B2 RhBe was studied in r2SCAN, where its calculated band gap equals 0.00 eV. Within G0W0 with spin-orbit coupling, ordered Mg0.8Hg0.2Cl2 [No. 166] is found to have a calculated band gap of 4.66 eV. Within r2SCAN, Bi2MgTiO6 [No. 14] is found to have a calculated band gap of 2.55 eV. Lu2ScO3Cl3 [No. 12] was studied in BEEF-vdW, where its calculated band gap equals 4.10 eV. Within r2SCAN, CaRu2B2 [No. 70] is found to have a calculated band gap of 0.00 eV. Within r2SCAN+rVV10, ThP2 [P4/nmm] is found to have a calculated band gap of 0.00 eV. Within r2SCAN, YRhSb [No. 216] is found to have a calculated band gap of 0.00 eV. Within HSE06, Li2Zn3S4 [No. 115] is found to have a calculated band gap of 3.62 eV. LiCe2N3 [No. 71] was studied in HSE06, where its calculated band gap equals 2.00 eV. Na3OBr [Pm-3m] was studied in evGW0, where its calculated band gap equals 4.77 eV. Within HSE06, BiBO3 [P21/c] is found to have a calculated band gap of 4.43 eV. Tl2Sn3O7 [P-1] was studied in HSE06, where its calculated band gap equals 2.88 eV. Within r2SCAN, Cs6LaSc(AsO4)4 [P2/c] is found to have a calculated band gap of 4.63 eV. Sr2NiFeO6 [Fm-3m] was studied in r2SCAN+U, where its calculated band gap equals 0.00 eV. K3Cu3As2 [No. 166] was studied in HSE06, where its calculated band gap equals 2.06 eV. Ti4Ge2N3 [No. 164] was studied in r2SCAN, where its calculated band gap equals 0.00 eV.